Simulation summary

[HSE06] β-silicon nitride, Se atom occupying a N lattice site, charge -2, spin 1/2, on the N site with 3 Si at a mean 1.74 Å, about C1 symmetry, nucleus: Se with 3 Si at 2.33 to 2.75 Å, part of the defect, 2.33 Å from the atom with the most spin (remark: this charge is never the stable one; the isotropic part lacks core polarization; in a test radical the isotropic part was over 25% off the all-electron value): smallest-magnitude principal Se-77 HFCC = -79.1 MHz, intermediate-magnitude principal value of the ⁷⁷Se hyperfine tensor = -85.1 MHz, selenium-77 hyperfine interaction tensor eigenvalue with the largest absolute value = 162 MHz